Relaxed structures from a DFT study of interstitial C near the interface of SiO2 on 4H-SiC(1-100)

They can include metastable forms and reference structures, such as a clean host or a free molecule. Learned potentials proposed many of the starting structures, and made any amorphous part.

A periodic cell (C81H4O69Si112, charge -2), relaxed in r2SCAN:
266
Lattice="12.3112 0 0 0 10.0772 0 -0.1149 0.7693 25.09" pbc="T T T"
Si 4.494 5.314 0.18
C 1.447 7.224 0.232
C 4.566 7.211 0.21
H 3.022 10.061 0.189
Si 10.665 5.249 0.298
Si 1.433 5.336 0.299
C 10.65 7.146 0.314
C 7.687 7.416 0.375
C 6.042 4.591 1.001
Si 6.048 2.707 1.142
Si 2.993 2.829 1.139
C 9.094 4.562 1.072
Si 3.016 7.797 1.131
Si 12.215 7.813 1.135
Si 9.17 2.742 1.231
Si 12.262 2.726 1.154
C 12.241 4.61 1.154
C 2.989 4.717 1.191
Si 6.096 7.794 1.164
Si 9.197 7.935 1.191
C 3.015 9.67 1.216
C 6.125 9.687 1.23
C 12.212 9.698 1.201
C 9.213 9.798 1.244
Si 1.468 0.244 2.04
Si 4.558 0.244 2.047
C 1.491 2.14 2.04
C 4.507 2.141 2.033
Si 7.641 0.246 2.111
Si 10.727 0.276 2.123
C 7.601 2.135 2.076
C 10.737 2.155 2.094
Si 6.088 5.258 2.84
Si 9.123 5.275 2.841
Si 3.007 5.294 2.945
Si 12.236 5.256 2.924
C 3.007 7.181 2.936
C 6.074 7.151 2.947
C 9.164 7.177 2.94
C 12.238 7.156 2.923
Si 1.477 2.754 3.818
Si 4.536 2.754 3.806
Si 7.621 2.756 3.823
Si 10.714 2.769 3.837
C 1.468 4.643 3.841
C 4.555 4.64 3.801
C 7.615 4.642 3.788
C 10.679 4.652 3.8
Si 1.465 7.791 3.814
Si 4.549 7.788 3.822
Si 7.626 7.776 3.82
Si 10.706 7.779 3.823
C 1.467 9.681 3.832
C 4.555 9.68 3.836
C 7.64 9.668 3.871
C 10.716 9.672 3.874
Si 3.012 0.225 4.71
Si 6.093 0.226 4.716
Si 9.178 0.226 4.739
Si 12.252 0.229 4.732
C 3.007 2.122 4.713
C 6.083 2.122 4.7
C 9.172 2.125 4.723
C 12.25 2.128 4.724
Si 1.471 5.264 5.609
Si 4.56 5.262 5.577
Si 7.632 5.265 5.57
Si 10.702 5.269 5.578
C 1.476 7.159 5.612
C 4.554 7.157 5.609
C 7.641 7.156 5.606
C 10.718 7.158 5.612
Si 3.012 2.739 6.477
Si 6.097 2.738 6.46
Si 9.182 2.741 6.49
Si 12.248 2.744 6.489
C 3.022 4.629 6.497
C 6.095 4.626 6.465
C 9.176 4.63 6.481
C 12.235 4.633 6.499
Si 3.021 7.774 6.496
Si 6.104 7.776 6.48
Si 9.182 7.778 6.492
Si 12.251 7.777 6.503
C 3.015 9.664 6.497
C 6.104 9.665 6.495
C 9.19 9.667 6.517
C 12.257 9.665 6.513
C 4.561 2.108 7.337
C 1.468 2.111 7.373
C 7.638 2.11 7.361
C 10.724 2.119 7.406
Si 1.48 10.293 7.388
Si 4.562 10.289 7.362
Si 7.647 10.293 7.377
Si 10.728 10.297 7.405
Si 6.103 5.25 8.232
Si 3.032 5.248 8.282
Si 9.188 5.254 8.259
Si 12.24 5.252 8.28
C 3.035 7.143 8.287
C 6.124 7.142 8.254
C 9.194 7.148 8.275
C 12.255 7.145 8.296
Si 1.467 2.72 9.139
Si 4.573 2.726 9.087
Si 7.644 2.729 9.126
C 7.637 4.617 9.102
Si 4.602 7.753 9.15
C 4.578 9.638 9.134
Si 10.732 2.734 9.192
C 1.47 4.61 9.156
C 4.59 4.615 9.172
C 10.708 4.626 9.215
Si 1.492 7.764 9.168
Si 7.658 7.769 9.154
Si 10.716 7.77 9.188
C 1.484 9.651 9.172
C 7.664 9.656 9.155
C 10.743 9.66 9.191
C 3.033 2.067 9.928
C 6.091 2.088 9.968
C 9.178 2.097 10.03
Si 3.044 10.246 10.022
Si 6.114 10.281 10.004
C -0.033 2.114 10.124
Si -0.033 10.286 10.104
Si 9.203 10.292 10.057
Si 7.638 5.248 10.848
Si 1.475 5.248 10.924
C 4.655 7.127 10.937
C 7.672 7.147 10.937
Si 4.638 5.232 10.985
Si 10.71 5.269 11.021
C 1.507 7.139 10.951
C 10.707 7.163 10.995
Si 3.025 2.71 11.629
Si 6.057 2.685 11.722
Si 9.2 2.692 11.802
C 3.026 4.6 11.755
C 9.114 4.57 11.779
Si 3.104 7.711 11.786
Si -0.042 7.769 11.83
Si 6.169 7.81 11.837
C 3.071 9.581 11.804
C 6.133 9.684 11.772
C 9.218 9.704 11.848
Si -0.024 2.759 11.942
C 6.201 4.559 11.865
C -0.05 4.654 11.928
Si 9.172 7.827 11.868
C -0.014 9.633 11.908
C 4.507 2.099 12.601
C 7.595 2.116 12.639
C 1.605 2.053 12.676
C 10.723 2.092 12.731
Si 1.579 10.219 12.733
Si 4.589 10.285 12.664
Si 7.645 10.325 12.689
Si 10.765 10.293 12.81
O 8.695 4.942 13.153
O 3.283 6.943 13.242
O 12.205 7.091 13.326
Si 7.152 4.45 13.53
Si 2.996 5.349 13.463
O 6.39 7.487 13.459
O 8.986 7.553 13.492
Si 0.079 5.493 13.617
H 10.653 2.484 13.756
O 7.3 2.836 13.89
O 2.12 2.542 13.97
Si 3.768 2.782 14.145
H 4.634 9.825 14.066
O 1.566 5.267 14.195
O 7.615 9.697 14.198
O 4.008 4.41 14.33
Si 7.672 8.063 14.339
O 1.811 9.704 14.257
O 10.87 9.809 14.37
O 11.407 4.989 14.785
O 6.662 5.119 14.872
O 4.224 2.06 15.486
Si 1.862 8.958 15.709
O 2.884 7.691 15.811
O 7.711 7.729 15.91
O 0.331 8.465 15.928
Si 11.263 9.321 15.88
Si 11.386 4.583 16.358
Si 6.175 5.125 16.416
O 11.071 2.996 16.455
O 5.164 6.382 16.491
O 10.07 8.473 16.51
O 2.359 10.036 16.82
O 11.537 10.588 16.824
Si 4.251 2.797 16.934
O 5.543 3.737 16.949
Si 4.091 7.501 16.913
O 10.185 5.379 17.044
O 3.017 3.83 17.094
O 0.504 4.843 17.11
O 4.719 9.014 17.097
Si 8.625 8.232 17.204
O 7.51 5.169 17.265
Si 11.77 1.937 17.472
O 1.021 2.332 17.619
Si 1.584 3.841 17.822
Si 3.68 10.093 17.796
O 4.232 1.54 17.947
O 7.995 9.569 17.861
Si 8.89 5.433 18.018
O 8.772 7.043 18.323
O 3.436 7.084 18.325
O 11.182 2.064 18.952
O 9.051 4.244 19.107
O 3.344 9.537 19.268
O 1.835 4.202 19.366
Si 8.189 10.064 19.44
O 8.06 1.655 19.594
O 9.771 9.668 19.611
Si 3.658 7.97 19.703
O 12.147 8.229 20.078
Si 8.652 3.073 20.215
O 5.147 7.801 20.183
O 7.122 9.251 20.314
Si 11.365 2.049 20.571
O 2.421 7.51 20.644
Si 10.917 9.182 20.662
Si 1.243 4.301 20.873
O 0.527 5.752 20.999
Si 0.855 7.354 21.015
O 9.962 2.654 21.082
O 0.228 3.053 21.064
O 11.636 10.616 21.076
O 6.798 6.322 21.247
O 7.718 3.876 21.253
Si 6.479 7.979 21.32
O 10.192 8.315 21.742
O 2.461 4.115 21.96
Si 7.736 5.297 22.082
O 9.162 6.056 22.323
O 7.777 8.318 22.416
O 0.668 7.925 22.519
O 5.346 8.176 22.541
Si 9.194 7.654 22.919
O 2.917 9.054 23.194
Si 2.727 4.528 23.499
O 7.235 4.806 23.584
Si 1.379 8.831 23.632
Si 4.472 8.89 23.625
O 0.731 10.342 23.694
O 5.008 10.444 23.741
O 4.056 5.455 23.766
O 7.647 0.886 23.931
O 10.473 0.928 23.887
O 1.429 5.434 23.902
H 10.705 5.594 23.991
O 10.428 8.266 24.01
C 7.93 7.32 24.469
Si 6.16 1.083 24.598
Si 11.954 1.087 24.565
Si 9.067 1.252 24.629
O 2.837 3.29 24.59
O 5.891 2.684 24.79
O 12.193 2.71 24.776
O 9.077 2.871 24.824
Si 7.428 5.677 24.956

A periodic cell (C81H4O69Si112, charge -1, net moment 1 μB), relaxed in r2SCAN:
266
Lattice="12.3112 0 0 0 10.0772 0 -0.1149 0.7693 25.09" pbc="T T T"
C 4.593 7.195 0.118
Si 7.627 5.197 0.198
Si 4.52 5.29 0.172
C 7.72 7.104 0.189
C 1.441 7.182 0.248
H 3.013 10.034 0.173
Si 1.456 5.297 0.308
Si 10.721 5.149 0.371
C 10.723 7.035 0.372
Si 6.145 7.772 1.041
Si 6.073 2.703 1.133
Si 3.006 2.792 1.123
C 6.063 4.585 1.053
Si 3.036 7.769 1.095
Si 9.161 2.716 1.243
Si 12.267 2.66 1.171
C 12.282 4.541 1.182
C 9.136 4.558 1.164
C 3.016 4.686 1.184
Si 9.176 7.773 1.156
Si 12.248 7.764 1.197
C 3.017 9.639 1.198
C 12.2 9.648 1.207
C 6.138 9.662 1.155
C 9.166 9.672 1.191
Si 1.474 0.201 2.04
Si 4.569 0.21 2.017
C 1.506 2.095 2.036
C 4.529 2.111 2.01
Si 7.634 0.198 2.088
Si 10.692 0.197 2.109
C 7.607 2.096 2.075
C 10.719 2.093 2.091
Si 6.092 5.23 2.871
Si 9.164 5.231 2.927
Si 3.028 5.262 2.943
C 3.035 7.15 2.908
C 6.119 7.128 2.858
C 9.19 7.126 2.935
Si 12.265 5.211 2.953
C 12.264 7.111 2.958
Si 1.494 2.715 3.818
Si 4.551 2.719 3.798
Si 7.629 2.718 3.831
Si 10.721 2.715 3.845
C 1.495 4.605 3.847
C 4.567 4.609 3.808
C 7.625 4.606 3.811
C 10.711 4.602 3.83
Si 7.643 7.745 3.8
Si 10.722 7.742 3.836
Si 1.498 7.755 3.821
Si 4.582 7.76 3.778
C 1.48 9.644 3.826
C 4.574 9.65 3.808
C 7.645 9.634 3.851
C 10.714 9.631 3.867
Si 3.028 0.192 4.7
Si 6.102 0.195 4.709
Si 9.18 0.191 4.738
Si 12.261 0.192 4.727
C 3.024 2.089 4.707
C 6.091 2.09 4.698
C 9.178 2.089 4.727
C 12.263 2.091 4.72
Si 1.49 5.234 5.618
Si 4.572 5.235 5.583
Si 7.641 5.235 5.588
Si 10.721 5.234 5.603
C 1.497 7.129 5.612
C 4.579 7.132 5.576
C 7.652 7.128 5.59
C 10.727 7.125 5.616
Si 3.025 2.712 6.476
Si 6.105 2.712 6.464
Si 9.19 2.713 6.497
Si 12.259 2.714 6.49
C 3.036 4.603 6.501
C 6.102 4.6 6.472
C 9.187 4.603 6.491
C 12.253 4.604 6.506
Si 3.043 7.749 6.486
Si 12.264 7.749 6.505
Si 6.117 7.752 6.473
Si 9.189 7.751 6.494
C 3.029 9.638 6.486
C 6.113 9.64 6.488
C 9.194 9.639 6.513
C 12.264 9.638 6.506
C 4.57 2.084 7.336
C 1.479 2.087 7.368
C 7.645 2.087 7.362
C 10.733 2.095 7.406
Si 1.49 10.269 7.382
Si 4.572 10.266 7.361
Si 7.653 10.27 7.379
Si 10.734 10.272 7.404
Si 6.108 5.23 8.239
C 6.131 7.123 8.25
Si 3.04 5.229 8.287
Si 9.195 5.234 8.269
Si 12.249 5.232 8.288
C 3.049 7.124 8.278
C 9.197 7.128 8.276
C 12.261 7.125 8.295
Si 1.473 2.703 9.137
Si 4.579 2.709 9.088
Si 7.65 2.712 9.129
C 7.642 4.6 9.105
C 4.582 9.622 9.133
Si 10.739 2.718 9.195
C 1.477 4.594 9.16
C 4.595 4.599 9.176
C 10.716 4.611 9.219
Si 1.501 7.748 9.162
Si 4.61 7.737 9.15
Si 7.662 7.753 9.16
Si 10.719 7.754 9.193
C 1.488 9.635 9.167
C 7.667 9.638 9.155
C 10.745 9.643 9.188
C 3.038 2.052 9.924
C 6.097 2.074 9.967
C 9.183 2.082 10.03
Si 3.046 10.231 10.022
Si 6.116 10.267 10.005
C -0.027 2.103 10.123
Si -0.033 10.276 10.101
Si 9.205 10.276 10.059
Si 1.475 5.24 10.928
Si 7.639 5.238 10.852
C 1.51 7.131 10.941
C 4.657 7.117 10.94
C 7.672 7.137 10.948
Si 4.639 5.223 10.99
Si 10.712 5.261 11.027
C 10.704 7.155 11.005
Si 3.026 2.702 11.623
Si 6.06 2.679 11.719
Si 9.202 2.686 11.802
C 3.025 4.591 11.754
C 9.116 4.562 11.778
Si 3.102 7.701 11.786
Si -0.037 7.769 11.822
Si 6.167 7.804 11.847
C 3.064 9.572 11.809
C 6.13 9.677 11.773
Si -0.023 2.757 11.944
C 6.201 4.552 11.866
C -0.053 4.654 11.941
Si 9.167 7.819 11.89
C -0.023 9.631 11.904
C 9.214 9.696 11.853
C 4.509 2.091 12.591
C 7.596 2.116 12.637
C 1.606 2.051 12.669
C 10.725 2.09 12.731
Si 1.567 10.221 12.724
Si 4.585 10.279 12.664
Si 7.641 10.327 12.688
Si 10.756 10.293 12.815
O 8.698 4.944 13.15
O 3.275 6.93 13.24
O 12.237 7.11 13.324
Si 7.155 4.449 13.529
Si 2.988 5.337 13.463
O 6.379 7.5 13.477
O 8.967 7.563 13.523
Si 0.078 5.513 13.628
H 10.652 2.484 13.755
O 7.303 2.835 13.89
O 2.126 2.532 13.964
Si 3.774 2.777 14.13
H 4.623 9.825 14.068
O 1.56 5.247 14.204
O 7.603 9.72 14.204
O 4.014 4.406 14.322
O 1.745 9.727 14.26
Si 7.651 8.09 14.363
O 10.829 9.83 14.387
O 11.379 5.104 14.815
O 6.672 5.128 14.871
O 4.245 2.066 15.472
Si 1.786 8.991 15.708
O 2.807 7.723 15.765
Si 11.197 9.392 15.915
O 7.657 7.81 15.954
O 0.253 8.513 15.971
O 11.067 3.068 16.404
Si 11.355 4.662 16.374
Si 6.138 5.165 16.396
O 5.106 6.41 16.427
O 9.97 8.629 16.599
O 11.508 0.59 16.84
Si 4.032 7.532 16.838
O 2.304 10.064 16.821
Si 4.232 2.828 16.904
O 2.978 3.843 17.024
O 5.514 3.782 16.953
O 4.67 9.043 17.022
O 0.475 4.907 17.133
O 10.147 5.403 17.121
O 7.455 5.255 17.276
Si 8.527 8.324 17.275
Si 11.727 2.029 17.459
O 0.975 2.397 17.676
Si 3.657 10.13 17.746
Si 1.576 3.901 17.806
O 4.206 1.575 17.924
O 7.831 9.606 18.015
Si 8.822 5.502 18.052
O 3.353 7.125 18.245
O 8.72 7.112 18.367
O 11.07 2.224 18.913
O 8.905 4.341 19.19
O 3.384 9.578 19.237
O 1.908 4.286 19.334
Si 3.649 7.996 19.608
O 9.727 9.789 19.584
Si 8.122 10.155 19.561
O 7.977 1.747 19.805
O 5.216 7.756 19.895
O 12.022 8.266 20.169
Si 8.604 3.207 20.353
Si 11.348 2.202 20.514
O 2.401 7.589 20.568
O 7.185 9.304 20.589
Si 10.896 9.372 20.63
Si 1.29 4.374 20.827
O 11.675 0.684 20.973
O 0.239 3.16 20.991
O 0.544 5.809 20.95
Si 0.855 7.407 20.993
O 9.97 2.779 21.123
Si 6.204 8.083 21.255
O 6.884 6.576 21.354
O 7.808 4.099 21.477
O 10.008 8.819 21.834
O 2.483 4.155 21.934
O 4.79 8.337 22.098
Si 7.846 5.581 22.185
O 9.321 6.327 22.249
O 0.695 7.914 22.513
Si 9.504 7.813 22.963
O 6.845 8.477 23.07
O 2.839 9.199 23.329
Si 2.744 4.511 23.488
Si 4.422 8.943 23.534
Si 1.328 8.825 23.668
O 0.631 10.305 23.67
O 5.004 10.479 23.671
O 4.097 5.406 23.765
O 7.409 5.395 23.757
C 7.905 8.207 23.816
O 7.628 0.945 23.866
O 10.436 0.877 23.888
O 1.451 5.42 23.9
O 10.721 8.067 24.04
H 10.642 5.473 24.061
Si 6.144 1.118 24.541
Si 11.911 1.052 24.579
Si 9.035 1.23 24.617
O 2.833 3.263 24.57
O 5.916 2.728 24.752
O 12.167 2.667 24.782
O 9.069 2.852 24.834

A periodic cell (C81H4O69Si112, charge -1, net moment 1 μB), relaxed in r2SCAN:
266
Lattice="12.3112 0 0 0 10.0772 0 -0.1149 0.7693 25.09" pbc="T T T"
Si 4.522 5.317 0.175
C 1.454 7.218 0.221
C 4.585 7.222 0.191
H 3.021 10.073 0.191
Si 1.453 5.329 0.305
C 10.675 7.065 0.332
Si 10.701 5.174 0.354
C 7.627 7.321 0.487
C 6.071 4.602 0.984
Si 6.064 2.722 1.129
Si 3.003 2.831 1.136
C 9.111 4.57 1.097
Si 3.027 7.8 1.129
Si 9.171 2.736 1.225
Si 12.27 2.694 1.162
C 12.276 4.58 1.173
C 3.009 4.72 1.182
Si 6.088 7.83 1.196
Si 12.23 7.792 1.158
Si 9.169 7.857 1.202
C 3.017 9.671 1.214
C 6.107 9.716 1.238
C 9.199 9.74 1.24
C 12.211 9.674 1.205
Si 1.472 0.232 2.048
C 1.502 2.127 2.037
C 4.515 2.156 2.025
Si 7.639 0.241 2.114
Si 10.714 0.248 2.124
Si 4.553 0.263 2.057
C 7.609 2.132 2.069
C 10.734 2.136 2.092
Si 6.1 5.271 2.835
Si 12.254 5.242 2.945
Si 3.022 5.293 2.946
Si 9.14 5.27 2.869
C 12.253 7.143 2.935
C 3.018 7.181 2.929
C 6.072 7.163 2.959
C 9.195 7.166 2.964
Si 1.487 2.748 3.821
Si 4.544 2.759 3.805
Si 7.628 2.755 3.821
Si 10.72 2.757 3.841
C 1.486 4.636 3.845
C 4.568 4.643 3.798
C 7.621 4.642 3.79
C 10.695 4.64 3.811
Si 1.479 7.786 3.822
Si 4.552 7.793 3.833
Si 7.637 7.774 3.824
Si 10.722 7.773 3.844
C 1.473 9.676 3.836
C 4.556 9.685 3.839
C 7.644 9.666 3.872
C 10.721 9.665 3.877
Si 3.017 0.225 4.716
Si 6.097 0.227 4.719
Si 9.182 0.222 4.743
Si 12.257 0.225 4.736
C 3.016 2.121 4.712
C 6.089 2.122 4.697
C 9.176 2.122 4.722
C 12.258 2.123 4.724
Si 1.482 5.261 5.616
Si 4.568 5.263 5.578
Si 7.637 5.264 5.574
Si 10.712 5.263 5.589
C 1.485 7.156 5.615
C 4.557 7.159 5.613
C 7.648 7.154 5.608
C 10.729 7.153 5.625
Si 3.018 2.738 6.478
Si 6.103 2.738 6.46
Si 9.186 2.739 6.492
Si 12.254 2.741 6.491
C 3.031 4.628 6.499
C 6.1 4.625 6.466
C 9.182 4.628 6.483
C 12.245 4.629 6.503
Si 3.026 7.773 6.502
Si 6.11 7.776 6.483
Si 9.188 7.775 6.498
Si 12.259 7.774 6.512
C 3.019 9.664 6.501
C 6.108 9.664 6.497
C 9.193 9.665 6.519
C 12.261 9.663 6.516
C 4.566 2.107 7.336
C 1.474 2.11 7.372
C 7.642 2.109 7.362
C 10.728 2.118 7.406
Si 1.483 10.292 7.391
Si 4.566 10.288 7.365
Si 7.651 10.292 7.38
Si 10.73 10.295 7.407
Si 6.106 5.249 8.234
Si 3.037 5.248 8.284
Si 9.191 5.253 8.262
Si 12.245 5.251 8.284
C 3.038 7.142 8.29
C 6.127 7.142 8.256
C 9.196 7.146 8.279
C 12.259 7.144 8.302
Si 1.469 2.72 9.137
Si 4.576 2.726 9.086
Si 7.646 2.728 9.127
C 7.64 4.616 9.103
C 4.579 9.638 9.137
Si 10.733 2.735 9.192
C 1.474 4.61 9.157
C 4.593 4.615 9.173
C 10.711 4.626 9.216
Si 1.495 7.764 9.171
Si 4.605 7.753 9.151
Si 7.66 7.769 9.158
Si 10.717 7.77 9.191
C 1.484 9.651 9.175
C 7.665 9.655 9.158
C 10.742 9.659 9.192
C 3.036 2.066 9.925
C 6.093 2.087 9.969
C 9.18 2.097 10.031
Si 3.044 10.246 10.022
Si 6.114 10.28 10.006
C -0.032 2.115 10.122
Si -0.037 10.289 10.102
Si 9.201 10.291 10.059
Si 7.639 5.248 10.849
Si 1.476 5.25 10.922
C 4.654 7.127 10.939
C 7.671 7.147 10.944
Si 4.639 5.233 10.984
Si 10.709 5.271 11.021
C 1.507 7.141 10.951
C 10.704 7.165 11.001
Si 3.023 2.711 11.622
Si 6.057 2.685 11.72
Si 9.198 2.694 11.802
C 3.026 4.599 11.754
C 9.114 4.571 11.78
Si 3.102 7.709 11.786
Si -0.042 7.774 11.826
Si 6.165 7.809 11.839
C 3.064 9.581 11.809
C 6.129 9.684 11.777
Si -0.027 2.764 11.937
C 6.2 4.559 11.865
C -0.05 4.658 11.926
Si 9.169 7.827 11.877
C -0.026 9.637 11.906
C 9.212 9.704 11.854
C 4.505 2.098 12.598
C 7.593 2.117 12.643
C 1.601 2.058 12.665
C 10.722 2.096 12.732
Si 1.565 10.228 12.716
Si 4.583 10.285 12.664
Si 7.64 10.327 12.694
Si 10.755 10.299 12.811
O 8.695 4.945 13.155
O 3.284 6.936 13.241
O 12.22 7.105 13.326
Si 7.152 4.45 13.522
Si 2.992 5.344 13.459
O 6.38 7.488 13.467
O 8.978 7.557 13.508
Si 0.083 5.505 13.606
H 10.652 2.491 13.755
O 7.299 2.839 13.895
O 2.112 2.539 13.964
Si 3.759 2.778 14.132
H 4.622 9.829 14.069
O 1.563 5.262 14.198
O 7.606 9.701 14.209
O 4.003 4.405 14.335
Si 7.659 8.067 14.342
O 1.751 9.723 14.251
O 10.832 9.826 14.385
O 11.393 5.033 14.776
O 6.662 5.12 14.869
O 4.198 2.05 15.48
Si 1.792 8.964 15.68
O 2.822 7.701 15.751
O 7.677 7.736 15.925
O 0.268 8.467 15.939
Si 11.213 9.347 15.892
Si 11.369 4.596 16.331
O 11.085 3.001 16.394
Si 6.133 5.122 16.39
O 5.108 6.373 16.457
O 10.001 8.555 16.572
Si 4.029 7.496 16.831
O 2.301 10.029 16.807
O 11.53 0.522 16.85
Si 4.22 2.799 16.915
O 5.516 3.733 16.942
O 10.141 5.346 17.031
O 2.994 3.84 17.084
O 0.471 4.86 17.116
O 4.667 9 17.065
Si 8.564 8.217 17.234
O 7.441 5.201 17.285
Si 11.757 1.969 17.447
O 1.004 2.353 17.652
Si 3.636 10.099 17.745
Si 1.565 3.869 17.817
O 4.195 1.535 17.932
Si 8.847 5.405 17.998
O 7.846 9.481 17.982
O 3.333 7.074 18.235
O 8.76 7.016 18.341
O 11.124 2.154 18.911
O 8.982 4.188 19.071
O 3.32 9.53 19.231
O 1.837 4.258 19.356
O 9.784 9.714 19.524
Si 8.175 10.028 19.503
Si 3.553 7.952 19.588
O 7.988 1.601 19.71
O 5.078 7.72 20.038
O 12.159 8.241 20.024
Si 8.617 3.067 20.231
Si 11.357 2.122 20.519
O 7.268 9.123 20.544
Si 10.984 9.274 20.524
O 2.414 7.486 20.614
Si 1.247 4.338 20.862
O 0.211 3.108 21.037
O 0.495 5.777 20.992
Si 0.848 7.364 20.994
O 11.69 10.675 20.966
O 9.942 2.656 21.077
Si 6.265 7.929 21.135
O 7.733 3.954 21.258
O 6.934 6.459 21.34
O 10.165 8.488 21.63
O 2.459 4.152 21.946
Si 7.829 5.333 22.137
O 9.316 6.066 22.256
O 0.66 7.974 22.472
O 5.44 8.293 22.476
Si 9.572 7.6 22.795
O 2.944 8.999 23.145
O 8.096 8.163 23.206
Si 2.734 4.545 23.496
O 7.399 4.862 23.629
Si 1.401 8.825 23.626
Si 4.494 8.906 23.623
O 4.067 5.475 23.746
O 0.746 10.333 23.688
O 5.004 10.46 23.738
O 10.47 0.838 23.898
O 7.638 0.882 23.927
O 1.435 5.451 23.892
O 10.619 8.034 23.977
H 10.696 5.486 24.051
C 7.595 7.465 24.32
Si 6.156 1.1 24.609
Si 11.956 1.058 24.574
Si 9.064 1.215 24.642
O 2.842 3.303 24.577
O 5.904 2.705 24.769
O 12.182 2.681 24.773
O 9.106 2.835 24.827
Si 7.494 5.815 25.01
